{"compound": "4H-SiC", "space_group": "P6₃mc", "system": "C-site Ti (Ti_C), on the 2b site with 4 Si neighbours at a mean 1.88 Å", "method": "HSE", "shortest Ti–C bond length, q = +3 [Å]": 2.11, "Ti displacement from the ideal lattice site, charge state +3 [Å]": 1.64, "shortest Ti–C bond length, q = +2 [Å]": 2.12, "Ti displacement from the ideal lattice site, charge state +2 [Å]": 1.56, "shortest Ti–C bond length, q = +1 [Å]": 2.18, "Ti displacement from the ideal lattice site, charge state +1 [Å]": 1.47}
{"compound": "diamond (C)", "system": "substitutional Ti atom (Ti_C)", "method": "DD-RSH-CAM", "shortest Ti–C bond length, q = +1 [Å]": 1.80, "Ti displacement from the ideal lattice site, charge state +1 [Å]": 0.47, "shortest Ti–C bond length, q = 0 [Å]": 1.78, "Ti displacement from the ideal lattice site, charge state 0 [Å]": 0.50, "shortest Ti–C bond length, q = -1 [Å]": 1.82, "Ti displacement from the ideal lattice site, charge state -1 [Å]": 0.06}